Computed values

Formula; Space group; Functional; Longest distance from Mg to its first shell of neighbours [Å]
γ-magnesium hydride; Pbcn, No. 60; PBE; 2.001